DFT results

Calculations on trigonal RhPtNiAl3 in P3m1 with MACE-MPA-0 (machine-learned potential) yield a ΔE_f of -0.9 eV atom⁻¹. Calculations on ZrTi2SSe5 in Cm with HSE06+D3(BJ) yield a ΔE_f of -1.4 eV atom⁻¹. Calculations on orthorhombic Hf3WCN3 in Amm2 with hybrid DFT (HSE06) yield a ΔE_f of -1.2 eV atom⁻¹. Calculations on hexagonal MoAs2 in P-6m2 with MACE-MPA-0 (machine-learned potential) (remark: doubtful: it relaxed to a cell whose proportions differ from the given one's by over 8%) yield a ΔE_f of -0.2 eV atom⁻¹.